{"compound": "BH3 adsorbed on the Rh(111) surface with 1.3 preadsorbed acetylacetonate ligands per nm²", "system": "1.57 nm² cell, acac: acetylacetonate", "method": "rev-vdW-DF2", "shortest bond from adsorbate B to surface Rh [Å]": 2.12, "shortest bond from adsorbate H to surface Rh [Å]": 1.81, "longest B-H bond length within the adsorbate [Å]": 1.32}
{"compound": "B2 on Si-terminated RhSi(011) (MnP prototype, axes b < a < c)", "method": "rev-vdW-DF2", "shortest bond from adsorbate B to surface Rh [Å]": 2.03, "shortest bond from adsorbate B to surface Si [Å]": 2.13, "B-B bond length within the adsorbate [Å]": 1.64}